Simulation summary

| formula | symmetry | system | theory | substitution energy [eV] |
|---|---|---|---|---|
| Ge3Si5Sn4 | Pm | Bi_Sn defect (next to 2 Si and 2 Sn), 1 in 8 | PET-OMat-S (machine-learned potential) | 0.69 |
| BiTi6Zn | Pm-3 | Mg_Bi defect, 1 in 4 | r2SCAN+SOC | 1.38 |